DFT results

Formula  Symmetry  System  Theory  Remark  Result
RuPtCuAl  Pmmm  -  LDA (VWN)  -  density of states N(E) averaged over approximately EF ± 0.2 eV 0.777 states/eV per atom; mean Fermi speed 3.077 10⁵ m/s
InGa2Al2N5  Cm  -  r2SCAN meta-GGA  -  a-axis length 16.76 Å; length of lattice vector b 3.202 Å; unit-cell edge length c 4.532 Å; mass per unit volume 5.365 g/cm^3; average nearest-neighbor distance 1.925 Å; β angle of the conventional unit cell 105.7 °
ordered Cd0.2Zn0.8Te  I-4m2  -  vdW-DF-cx  -  mean atomic volume 30.3 Å^3/atom
Pt3Al  Pm-3m  -0.8% biaxial strain in the (110) plane  r2SCAN meta-GGA  without LO-TO splitting  highest optical phonon frequency at Γ 222 cm⁻¹
Ca4Cu4As2BiSb  Imm2  -  DFT (PBEsol)  -  transverse wave speed cT in a polycrystalline solid 2.532 km s⁻¹; elastic Debye temperature θD 301.5 K
Mo3Ag  Pm-3n  -  MACE-MPA-0 (machine-learned potential)  -  B0 270 GPa
Hf2MoFe  Fm-3m  -  DFT (PBEsol)  doubtful  mean Fermi speed 3.808 10⁵ m/s
CaGa2TiO6  R3  -  vdW-DF-cx  doubtful: it includes the strain energy of another functional's geometry  E_form -2.64 eV atom⁻¹